dissociation of adsorbed CHNH into adsorbed CH and NH on the Al-terminated (110) surface of D0₂₃ ZrAl3 was studied in harmonic transition-state theory on rev-vdW-DF2 (remark: this method missed its lab check on barriers), where its log10 kf(200 °C) in s⁻¹ equals 6.0, its log10 kf(300 °C) in s⁻¹ equals 7.3, its log10 kf(400 °C) in s⁻¹ equals 8.2 and its log10 of the site-normalized backward rate constant in s⁻¹ at unit coverages, 300 °C equals -2.3.
Ta(CH3)3Cl2* → Ta(CH2)(CH3)2Cl2* + H* over Al-terminated Al3Ta(110) in the presence of 5.0 C2H5 per nm² (periodic surface cell of 1.4 square nanometres) was studied in RPBE//rev-vdW-DF2 (remark: the layer rearranges into a higher form than its reference, and a lower one may exist; a lower path may have been missed), where its transition-state level on the energy profile, with the gas-phase reactant as zero equals 3.73 eV.
Within PBEsol on r2SCAN geometries, Hf substituting for Ta in amorphous Ir45Ta55 (mean of the per-site values) (remark: the same calculation in r2SCAN missed its lab check; a learned potential made the glass; only 1 site gave a value; sites were chosen for an easy hop of the host's atom) is found to have a Q − Q_self for the vacancy hop, with Ta as the self-diffusing atom (barrier difference less binding) of -1.26 eV.
Within DD-PBE0 on HSE06 geometries, a substitutional Y impurity at the La site in A-type La2O3 (charge -1, spin 1/2, about Cs symmetry, nucleus: La with 7 O at 2.32 to 2.75 Å, 3.87 Å from the atom with the most spin) (remark: hardly checked against measurements for such a metal; the defect's images may have set the spin's place; the orbital term is left out, and may be large; the isotropic part lacks core polarization) is found to have an isotropic hyperfine constant a_iso of ¹³⁹La of 14.7 MHz and a ¹³⁹La dipolar hyperfine term A_dip (A∥ = A_iso + 2A_dip) of 0.35 MHz.
An O atom (neighbours Ga at 1.86 Å (which has 4 O), Ga at 1.91 Å (4 O), In at 2.16 Å (5 O)) in non-crystalline In-Ga oxide of metal composition In:Ga = 1:2 (no defects, quench #1, broadening = 1 eV, energy calibrated to expt. ZnO peak) was studied in LAK with a full core hole on r2SCAN geometries (remark: not checked against measurements; a learned potential made the glass), where its O K-edge absorption cross section at the 1st of 3 peaks equals 1.37 Mb, its σ_abs at O K-edge peak 2 of 3 equals 0.79 Mb and its photoabsorption cross-section σ at the 3rd of 3 O K-edge peaks equals 0.74 Mb.
Within DFT (r2SCAN), the Sc–N complex (Sc(Ga)–N(i)) in alpha-GaN (charge +2, Cs symmetry, local vibrational mode: the highest of 3, mainly a stretch of N-N) is found to have a harm. freq. of 1858 cm^-1, a localised-mode wavenumber in the harmonic approximation for ¹⁵N rather than ¹⁴N on the defect's N site of 1827 cm^-1 and a harmonic LVM frequency (¹⁵N instead of ¹⁴N on one atom 1.18 Å away from the defect nitrogen) of 1827 cm^-1.
V_O + F near the interface of o-Hf0.5Zr0.5O2(100) on amorphous SiO2 (1.9 Å from interface 1 on the amorphous SiO2 side) was studied in DFT (r2SCAN) (remark: one site in one model; a metastable level in HSE06; the same calculation in HSE06 missed its lab check), where its (+1/0) charge transition level above the VBM of orthorhombic Hf0.5Zr0.5O2 equals 3.64 eV and its (0/-1) charge transition level above the VBM of orthorhombic Hf0.5Zr0.5O2 equals 1.37 eV.
The band of the O-H stretch of weakly hydrogen-bonded OH bonded to two Al (one mode per cell) at the reacting site after the step O-H* + MoOCl4 → O-MoOCl3* + HCl on (0001)-oriented α-Al2O3 with a hydroxylated surface (15.3 bridging OH sites/nm²) (slab model with a cell area of 1.4 nm²) was studied in rev-vdW-DF2 (remark: such values missed their lab check in r2SCAN+rVV10; the product may have lower forms), where its harm. freq. equals 3558 cm^-1.
Within PBEsol on r2SCAN+rVV10 geometries, a free-standing (001) film of 6 cation layers cut from monoclinic (P21/c) ZrO2 (2×1 cell, bare, doped with 1 Ta for Zr and 1 N for O per 54 Å² cell, dopants in the second cation layer) (remark: not checked against measurements) is found to have a Ta solution energy with monoclinic TaON as source and monoclinic ZrO2 as sink of 0.464 eV per Ta and a doping-induced change in the vacuum level difference (dopant-side surface minus opposite surface) of 0.24 eV.
Within DFT (r2SCAN), an O atom (bonded to 4 In; 3.81 Å from the defect) at two interstitial H from a split H2 (charge 0; as one H on metal and a hydroxyl; the metals nearest to either H are In at 1.9 Å, In at 2.0 Å, In at 2.5 Å, In at 2.6 Å and In at 2.7 Å) in a-InGaZnO (In:Ga:Zn = 10:1:1) (remark: not checked against measurements; a learned potential made the glass; with the core hole its sign may differ) is found to have an initial-state O 1s binding energy relative to the average for oxygen in the defect-free film of 0.17 eV and a defect-induced initial-state shift in the O 1s binding energy of the same atom of 0.23 eV.
Within RPBE//rev-vdW-DF2, HCOOH(ads) on Ir(111) (1.9 CH3C5H4/nm² preadsorbed) (periodic surface cell of 1.61 square nanometres) (remark: the same calculation in rev-vdW-DF2 missed its lab check on clean surfaces; the clean surface's cell may differ in width) is found to have a shift in adsorption energy vs. the clean surface (positive if weaker) of 0.35 eV.
A surface W atom (bonded to 10 W, and to 2 C and Mg of the adsorbate; 0.2 Å above the adsorbate-free surface's top heavy atom; one of 2 alike) beside intact adsorbed MgCp2 on uncovered (110) face of tungsten (coverage 0.88 × 10¹⁴ cm⁻²) was studied in r2SCAN on r2SCAN+rVV10 geometries (remark: partly dissociated, with a bond stretched by over 18%), where its Bader charge on W in the ground state equals 0.21 e and its Bader charge of W with the core hole (hole charge included) equals -0.40 e.
Within hybrid DFT (HSE06), N-on-O substitutional defect near the amorphous SiO2/amorphous InGaZnO4 heterointerface (3.0 Å from interface 1 on the amorphous InGaZnO4 side) (remark: one site in one model; shallow levels aren't counted; includes a wider rearrangement of the stack; its depth differs with its charge) is found to have a lowest-formation-energy charge state with the Fermi level at the valence band edge of amorphous InGaZnO4 of 7 e and a stable charge state with the Fermi level at the conduction band minimum of a-InGaZnO4 of -1 e.
The C–Ga complex (C(O)–Ga(Zr)) in monoclinic ZrO2 (charge +2, spin 1/2, on the O site with 3 Zr at a mean 2.09 Å, about C1 symmetry, nucleus: O with 1 Ga at 1.93 Å and 3 Zr at 2.14 to 2.29 Å, 3.07 Å from the atom with the most spin) was studied in hybrid DFT (HSE06), where its smallest-magnitude principal value of the ¹⁷O hyperfine tensor equals -8.83 MHz, its principal component of A(¹⁷O) with the second-largest magnitude equals -8.87 MHz, its largest-magnitude principal value of the ¹⁷O hyperfine tensor equals -15.9 MHz and its core-polarization contribution to the ¹⁷O isotropic hyperfine coupling constant equals 1.69 MHz.
The band of the antisymmetric Zn-F stretch of F bonded to two Zn (mixed with the antisymmetric Zn-O stretch of O bonded to four Zn; antisymmetric Zn-F stretch of F bonded to three Zn; 9 modes per cell) on fluorinated wurtzite ZnO(10-10), with 11.9 F per nm² (1.3 nm² cell) was studied in DFT-PBEsol, where its average length of the stretching bonds equals 1.936 Å.
A substitutional Ru impurity at the Al site in wurtzite AlN (charge -1, spin 1, about C3v symmetry, nucleus: Al with 4 N at 1.85 to 1.92 Å, 2.92 Å from the atom with the most spin, mean of 3 alike) was studied in PBEsol on HSE06 geometries (remark: the ground state is unsure), where its integrated spin magnetization in the atom's Voronoi volume equals 0.002 electrons.
Within rev-vdW-DF2, the reaction NiCp2(g) + 5/16 (CH3)3CNH2(g) → Ni(s) + 35/16 CpH(g) + 5/16 HCN(g) (remark: this method missed its lab check, putting depositions too far uphill) is found to have a ΔEel for the reaction of 0.40 eV, a free energy change of the reaction at 200 °C, 1 bar of each gas of -0.57 eV, a free energy change of the reaction at 300 °C, 1 bar of each gas of -0.75 eV and a free energy change of the reaction at 400 °C, 1 bar of each gas of -0.93 eV.
Within r2SCAN with HSE06 band edges, a substitutional Be impurity at the Hf site in Hf1 O4 Zr1 (space group P2_1, monoclinic) (ordered phase of the alloy) (remark: a further charge may be stable) is found to have a most positive stable charge of 0.00 e and a lowest stable charge state of -2 e.
a shorted capacitor of polar (Pca21) Hf0.5Zr0.5O2 (001) between Ti-ended TiN(111) electrodes (8 cation planes thick, ordered alloy, rock-salt TiN strained to fit the film, abrupt single-domain model, polarization counted from cubic fluorite, with 1/2 O removed and 1/2 F added for each outermost cation at its top interface, polarized toward the top interface) was studied in LDA on r2SCAN+rVV10 geometries (remark: the same calculation in HSE06 missed its lab check), where its electron barrier Φe at the interface with negative bound polarization charge equals 0.73 eV, its electron barrier height for polarization directed toward the interface equals 0.64 eV, its hole Schottky barrier height with polarization pointing away from the interface equals 3.27 eV and its EF − EV at the interface that the polarisation points towards equals 3.36 eV.
An O atom (bonded to 2 Ga and 1 Zn; 2.89 Å from the defect) at interstitial H (charge -1; as a hydroxyl; nearest metals Ga at 2.4 Å, Ga at 2.4 Å, Ga at 2.6 Å, Ga at 2.9 Å and Ga at 3.0 Å) in non-crystalline Ga-Zn oxide of metal composition Ga:Zn = 2:1 was studied in HSE06 on r2SCAN geometries (remark: such values missed their lab check; a learned potential made the glass; metals trap two of the electrons; includes a lasting rearrangement of the glass), where its NQCC C_Q for ¹⁷O equals 4.39 MHz.
Within RPBE//rev-vdW-DF2, the reaction CH3NHCH2CH2N(CH3)CH3* → CH3N(CH3)CH2CH2NCH3* + H* on Al-terminated NiAl(100) (remark: not checked against measurements) is found to have a reaction energy with each species adsorbed separately of -0.57 eV.
A substitutional Cd impurity at the Sn site in cassiterite (SnO2) (charge 0, spin 1, about D2h symmetry, nucleus: Sn with 6 O at 2.06 to 2.07 Å, 4.21 Å from the atom with the most spin, mean of 8 alike) was studied in hybrid DFT (HSE06) (remark: the isotropic part lacks core polarization), where its isotropic ¹¹⁹Sn hyperfine coupling constant A_iso equals 11.2 MHz and its A_dip(¹¹⁹Sn) (A∥ = A_iso + 2A_dip) equals -0.23 MHz.
Within r2SCAN ΔSCF on r2SCAN+rVV10 geometries, a Cl atom (bonded to 4 Cu of the surface) of reacted SiCl4 (split into Cl3Si (on Cu) and Cl (on Cu)) on uncovered (100) face of copper (coverage 0.99 × 10¹⁴ cm⁻²) (remark: not checked against measurements; other products may be lower) is found to have a Cl 2p3/2 BE shift (after adding the work function of the surface without adsorbates, reference: Cl attached to Si in SiCl4 vapor) of -3.44 eV, a Cl 2p3/2 BE shift, initial-state part (adsorbate-free surface WF added, reference: Cl bonded to Si in gas-phase SiCl4) of -0.13 eV and an electronic relaxation part of the work-function-corrected chlorine 2p3/2 XPS shift vs. Cl attached to Si in SiCl4 vapour (Φ of the adsorbate-free surface added) of -3.31 eV.
Within harmonic transition-state theory on rev-vdW-DF2, *CH3C(CH3)CH3 → *CH3C(CH2)CH3 + *H on the Al/Ru-terminated RuAl(110) facet (remark: this method missed its lab check on barriers) is found to have a log10 of the site-normalized backward rate constant in s⁻¹ at unit coverages, 300 °C of 5.3.